DFT results

Compound  Case  Functional  Remark  ¹⁷O C_Q [MHz]  Quadrupolar asymmetry
amorphous InGaZnO4  O atom (bonded to 2 Ga and 1 Zn; 3.30 Å from the defect) at interstitial H (charge +1; as a hydroxyl; nearest metals Zn at 2.2 Å, Zn at 2.4 Å, In at 2.5 Å, Ga at 2.7 Å and Ga at 2.8 Å)  DFT (r2SCAN)  such values missed their lab check; a learned potential made the glass  6.27  0.29